First-principles data

r2SCAN gives cubic CaYNi4 (F-43m) an Y 4d electron count per atom (filled states) of 2.5, a centroid of the occupied Y 4d PDOS (E_F = 0) of -2.38 eV, a Ni 3d electron count per atom (filled states) of 8.9 and a centroid of the occupied Ni 3d PDOS (E_F = 0) of -1.75 eV.
r2SCAN predicts that monoclinic Ta12MoO33 (C2) has a Ta 5d electron count per atom (filled states) of 2.3, an occupied Ta 5d band center relative to the valence band maximum of -4.01 eV, a Mo 4d electron count per atom (filled states) of 3.4, an occupied Mo 4d band center relative to the valence band maximum of -4.71 eV, an O 2p electron count per atom (filled states) of 4.9 and an occupied O 2p band center relative to the valence band maximum of -2.79 eV.
r2SCAN gives tetragonal La2MgNi4Si3 (P-4m2) a La 5d electron count per atom (filled states) of 2.4, a centroid of the occupied La 5d PDOS (E_F = 0) of -2.67 eV, a La 4f electron count per atom (filled states) of 0.2, a centroid of the occupied La 4f PDOS (E_F = 0) of -1.82 eV, a Ni 3d electron count per atom (filled states) of 8.9 and a centroid of the occupied Ni 3d PDOS (E_F = 0) of -2.01 eV.
r2SCAN predicts that orthorhombic Sc3Au2In2 (Cmmm) has a Sc 3d electron count per atom (filled states) of 1.8, a centroid of the occupied Sc 3d PDOS (E_F = 0) of -1.81 eV, an Au 5d electron count per atom (filled states) of 9.6, a centroid of the occupied Au 5d PDOS (E_F = 0) of -5.21 eV, an In 5s electron count per atom (filled states) of 1.2 and a centroid of the occupied In 5s PDOS (E_F = 0) of -5.84 eV.
r2SCAN+rVV10 predicts that C20H12ClNO4S (P-1) has a C 2p electron count per atom (filled states) of 2.6, an occupied C 2p band center relative to the valence band maximum of -5.11 eV, a H 1s electron count per atom (filled states) of 0.7, an occupied H 1s band center relative to the valence band maximum of -5.77 eV, an O 2p electron count per atom (filled states) of 4.4 and an occupied O 2p band center relative to the valence band maximum of -4.01 eV.
r2SCAN+rVV10 gives monoclinic La6CP2 (P2_1/c) a La 5d electron count per atom (filled states) of 2.1, a La 4f electron count per atom (filled states) of 0.2, a centroid of the occupied La 4f PDOS (E_F = 0) of -1.57 eV, a C 2p electron count per atom (filled states) of 3.0, a centroid of the occupied C 2p PDOS (E_F = 0) of -2.02 eV and a P 3p electron count per atom (filled states) of 3.8.
r2SCAN predicts that tetragonal ZrFeAs (I4/mmm) has an As 4p electron count per atom (filled states) of 3.8 and a centroid of the occupied As 4p PDOS (E_F = 0) of -4.73 eV.
r2SCAN gives tetragonal CuAuAl2Se4 (I-42m) a Cu 3d electron count per atom (filled states) of 9.8, an occupied Cu 3d band center relative to the valence band maximum of -1.71 eV, an Au 5d electron count per atom (filled states) of 9.7, an occupied Au 5d band center relative to the valence band maximum of -3.42 eV, an Al 3p electron count per atom (filled states) of 1.6 and a Se 4p electron count per atom (filled states) of 4.7.
r2SCAN predicts that monoclinic Ba2PtAg2 (C2/m) has a Ba 5p electron count per atom (filled states) of 6.0, a centroid of the occupied Ba 5p PDOS (E_F = 0) of -14.05 eV, a Pt 5d electron count per atom (filled states) of 9.5, a centroid of the occupied Pt 5d PDOS (E_F = 0) of -2.43 eV, an Ag 4d electron count per atom (filled states) of 9.9 and a centroid of the occupied Ag 4d PDOS (E_F = 0) of -4.91 eV.
r2SCAN gives monoclinic SrZnC (C2/m) a Zn 3d electron count per atom (filled states) of 10, a centroid of the occupied Zn 3d PDOS (E_F = 0) of -7.37 eV, a C 2p electron count per atom (filled states) of 3.3 and a centroid of the occupied C 2p PDOS (E_F = 0) of -4.29 eV.
r2SCAN+rVV10 gives monoclinic K2Ag3Br8 (C2/m) a K 3p electron count per atom (filled states) of 6.0, a centroid of the occupied K 3p PDOS (E_F = 0) of -12.76 eV, an Ag 4d electron count per atom (filled states) of 9.6, a centroid of the occupied Ag 4d PDOS (E_F = 0) of -3.57 eV, a Br 4p electron count per atom (filled states) of 5.5 and a centroid of the occupied Br 4p PDOS (E_F = 0) of -2.25 eV.
r2SCAN+rVV10 gives LaYTe2 (R-3m) a Te 5p electron count per atom (filled states) of 4.4 and a centroid of the occupied Te 5p PDOS (E_F = 0) of -4.35 eV.
r2SCAN+rVV10 gives orthorhombic CsKAsP2 (Fmmm) a Cs 5p electron count per atom (filled states) of 6.0, an occupied Cs 5p band center relative to the valence band maximum of -9.43 eV, a K 3p electron count per atom (filled states) of 6.0, an occupied K 3p band center relative to the valence band maximum of -14.81 eV, an As 4s electron count per atom (filled states) of 1.7 and an occupied As 4s band center relative to the valence band maximum of -10.84 eV.
r2SCAN gives cubic Rh2ZnSn (Fm-3m) a Rh 4d electron count per atom (filled states) of 8.6, a centroid of the occupied Rh 4d PDOS (E_F = 0) of -3.00 eV, a Zn 3d electron count per atom (filled states) of 10, a centroid of the occupied Zn 3d PDOS (E_F = 0) of -7.84 eV, a Sn 5s electron count per atom (filled states) of 1.3 and a centroid of the occupied Sn 5s PDOS (E_F = 0) of -9.19 eV.
r2SCAN+rVV10 gives trigonal TlAgThBr6 (P-31c) a Th 5f electron count per atom (filled states) of 0.6, an occupied Th 5f band center relative to the valence band maximum of -1.76 eV, a Br 4p electron count per atom (filled states) of 5.3 and an occupied Br 4p band center relative to the valence band maximum of -2.25 eV.
r2SCAN gives orthorhombic Ca2Ni (Cmcm) a Ni 3d electron count per atom (filled states) of 9.1 and a centroid of the occupied Ni 3d PDOS (E_F = 0) of -1.59 eV.